Calculated properties

With r2SCAN, we obtain for the a-SiO₂/a-HfO₂ heterostructure with a ternary oxide interlayer of 75 cation% Zr and 25 cation% La (remark: a learned potential made the glass) a threshold shift of -0.254 V, an added thickness of 2.72 Å and an energy per cation from its crystalline oxide of 0.102 eV. With r2SCAN+rVV10, we obtain for post-perovskite CaPtO₃(010) covered by hexagonal Mg(0001), fit 2 a shortest distance across of 1.94 Å and an interface dipole of -2.61 eV. With r2SCAN+rVV10, we obtain for trigonal Nd₂O₂Se(0001) covered by fcc Au(111) a shortest distance across of 2.37 Å and an interface dipole of 1.26 eV. Calculations on tetragonal AlInAs₂(100) [zincblende (110)] covered by cubic BaS(100) with r2SCAN+rVV10 yield a work of separation of 0.450 J/m², a shortest distance across of 2.29 Å and an interface dipole of -1.85 eV. With r2SCAN with HSE06 band edges, we obtain for the Zr/InAlAs₂(110) interface (remark: this method failed a lab check: a barrier's change between two contacts on one III–V crystal; this method failed a lab check: a barrier's change between two nitrides or other such compounds on Si or Ge) an electron barrier of 0.355 eV and a hole barrier of 1.01 eV. Calculations on Pnma Ca3AsN(100) on P-4m2 InGaP2(100) [zincblende (110)] with r2SCAN+rVV10 yield a work of separation of 1.30 J/m², a shortest distance across of 1.88 Å and an interface dipole of -3.33 eV. With r2SCAN+rVV10, we obtain for the BeO(112̄0)/Os(0001) interface a spacing of 2.21 Å. Calculations on the WO₃(1̄01)/Ir(111) interface with r2SCAN+rVV10 (remark: this method failed a lab check: a work of adhesion's change between two substrates) yield a work of separation of 0.640 J/m², a work of adhesion (at most twice the metal's surface energy) of 0.642 J/m² and a contact angle of 141 degrees. Calculations on GaAs0.6875Sb0.3125/GaAs0.875Sb0.125 on AlAs0.875Sb0.125(001) with HSE06 + SOC yield an electron barrier from the first layer into the second of -0.126 eV, a hole barrier from the first layer into the second of 0.221 eV, a calculated first layer's gap of 0.862 eV and a calculated second layer's gap of 0.956 eV. With r2SCAN+rVV10, we obtain for zinc-blende BeTe(110) covered by tetragonal Ba₂Nb₅O₉(001) a shortest distance across of 3.56 Å and an interface dipole of -1.21 eV. With r2SCAN+rVV10 with HSE06 band edges, we obtain for the antifluorite Na₂O(110)/cubic Si(110) interface, fit 3 a valence offset (film less substrate) of -3.17 eV and a conduction offset (film less substrate) of -0.694 eV. Calculations on the KCl(001)/Ag(001) interface with r2SCAN+rVV10 with HSE06 band edges yield an electron barrier of 2.59 eV.